compound; symmetry; system; method; result
Al1 Ga1 In1 N3; P3m1, no. 156; -; DFT-PBEsol; "elastic constant C33 360.4 GPa; elastic constant C44 66.85 GPa; Poisson's ratio (Hill) 0.289; calculated Vickers hardness (empirical relation) 12.44 GPa; polycrystalline P-wave velocity 7.001 km/s; shear sound speed (polycrystalline) 3.811 km/s"
Al1 Ni12 Sb3; P4/mmm, no. 123; at the lattice parameters of Ni12AlAs3; DFT (LDA); density of states N(E) averaged over approximately EF ± 0.4 eV 0.584 states/eV per atom
antimony pentachloride; P2_1/c, no. 14; -; evGW@r2SCAN; computed minimum direct energy gap 4.886 eV
C22H32Se4; P-1; -; r2SCAN+D3(BJ)-ATM; volume 9.5 Å3/atom
As2 Cd1 Li2 Mg1; P-4m2, no. 115; -; DFT-HSE06; "computed minimum direct energy gap 1.575 eV; harmonic average of the effective mass of holes over crystal directions 0.229 mₑ"
Cu1 Mn1 Sn1; Pnma, no. 62; -; DFT-r2SCAN; net spin moment 1.25 μB per atom
Ba1 Fe2 O6 Sn1; P4/mmm, no. 123; -; optB88-vdW; net spin moment 0.67 μB per atom
Hf1 N2 Ti3; P4mm, no. 99; uniaxially strained by +1.5% along [001]; DFT-r2SCAN; "unit cell dimension a 3.114 Å; lattice constant c 8.120 Å; crystallographic density Dx 7.386 g/cm³; mean distance to the closest neighbouring atom 2.111 Å; shortest center-to-vertex distance in the Ti coordination polyhedron 2.029 Å; distance from titanium to the furthest atom in its first coordination sphere 2.204 Å"